1. GaTi$_{2}$Zn (space group P4/mmm, No. 123), neutral Zn vacancy ($\mathrm{V_{Zn}}$), 32-atom supercell: BEEF-vdW average DOS within approximately ±0.4 eV of the Fermi level 0.922 states/eV per atom
2. Al$_{3}$FeSi$_{2}$ (space group I4cm, No. 108), neutral Fe vacancy ($\mathrm{V_{Fe}}$), 24-atom supercell: vdW-DF-cx average DOS within approximately ±0.4 eV of the Fermi level 0.339 states/eV per atom